Calculated properties

[DFT-LDA] FeAgNi intermetallic (I4mm, No. 107): density of states within about 0.2 eV of the Fermi level = 0.984 states/eV per atom, mean Fermi velocity = 3.002 10⁵ m/s, spin polarisation near the Fermi level = -67.55 %, largest spin moment on one atom = 2.629 μB
[SCAN] NbHf₂CN (R3m, No. 160): density of states within about 0.2 eV of the Fermi level = 0.225 states/eV per atom
[HSE06 hybrid DFT] TaGe2 (P6222), at 10 GPa: density of states within about 0.2 eV of the Fermi level = 0.302 states/eV per atom
[HSE06 hybrid DFT] ordered In₁.₅Ga₀.₅Te₃ (R3, No. 146): density of states within about 0.2 eV of the Fermi level = 0.105 states/eV per atom
[HSE06 hybrid DFT] ScHf3Nb2 (P-62m): density of states within about 0.2 eV of the Fermi level = 0.900 states/eV per atom
[AM05] TaMoZn₄ intermetallic (F4̄3m, No. 216): density of states within about 0.2 eV of the Fermi level = 0.434 states/eV per atom
[HSE06 hybrid DFT] In2HfZn3 (P4/mmm): density of states within about 0.2 eV of the Fermi level = 0.344 states/eV per atom
[HSE06 hybrid DFT] AlGa₄N₂As₃ (R3m, No. 160), +0.5% biaxial strain parallel to (0001): density of states within about 0.2 eV of the Fermi level = 0.070 states/eV per atom, energy relative to the unstrained cell = 0.498 meV/atom, mean in-plane stress, positive in tension = 0.899 GPa
[PBEsol+SOC] SiSTe (R3̄m, No. 166): density of states within about 0.2 eV of the Fermi level = 0.345 states/eV per atom
[DFT (PBEsol)] PbSiGe₂ (C2/m, No. 12), uniaxial strain ε = +1% along [010]: density of states within about 0.2 eV of the Fermi level = 0.082 states/eV per atom, energy relative to the unstrained cell = 0.594 meV/atom, uniaxial stress, positive in tension = 0.765 GPa
[HSE06 hybrid DFT] TiNiCuAl (P-6m2): density of states within about 0.2 eV of the Fermi level = 0.497 states/eV per atom
[HSE06 hybrid DFT] LaRhSn3 (I4mm): density of states within about 0.2 eV of the Fermi level = 0.286 states/eV per atom
[DFT-LDA] W3Cr5 (P4/mmm): density of states within about 0.2 eV of the Fermi level = 0.650 states/eV per atom
[r2SCAN meta-GGA] MoTa₃AsP₃ (Amm2, No. 38): density of states within about 0.2 eV of the Fermi level = 0.364 states/eV per atom
[r2SCAN meta-GGA] W4AuSnC2 (P-6m2): density of states within about 0.2 eV of the Fermi level = 0.705 states/eV per atom
[r2SCAN meta-GGA] In5P2Bi3 (I-4m2): density of states within about 0.2 eV of the Fermi level = 0.042 states/eV per atom